Computed values

PET-OMat-S (machine-learned potential) run on fluorite-type CuAl₂, +3% (001) biaxial strain finished: lowest optical-branch frequency at the BZ center (negative for an imaginary mode) = 235.9 cm⁻¹
PET-OMat-S (machine-learned potential) run on AlGa₂In₃N₆ (space group P3m1) finished: lowest optical-branch frequency at the BZ center (negative for an imaginary mode) = 56.37 cm⁻¹
DFT-r2SCAN run on TiO₂ (titanium dioxide) (space group P6₂22) finished: lowest optical-branch frequency at the BZ center (negative for an imaginary mode) = -34.56 cm⁻¹, ε_∞ (isotropic average) = 3.391; vs measured: TiO2 (rutile, P42/mnm): electronic permittivity 7.37 (weighted mean over directions)
DFT-PBE run on wurtzite indium nitride, -1.5% (101̄0) biaxial strain finished: lowest optical-branch frequency at the BZ center (negative for an imaginary mode) = 82.73 cm⁻¹
rigid-ion Morse (force field) run on TiSiO4 (space group Cmmm) finished: lowest optical-branch frequency at the BZ center (negative for an imaginary mode) = 38.62 cm⁻¹
DFT-PBE run on chalcopyrite lithium aluminum telluride finished: lowest optical-branch frequency at the BZ center (negative for an imaginary mode) = 50.51 cm⁻¹
PET-OMat-S (machine-learned potential) run on AlTa₈TiC₆ (space group P6̄m2) finished: lowest optical-branch frequency at the BZ center (negative for an imaginary mode) = 30.71 cm⁻¹
GFN1-xTB (tight binding) run on WZrSSe₃ (space group P3m1) finished: lowest optical-branch frequency at the BZ center (negative for an imaginary mode) = 18.07 cm⁻¹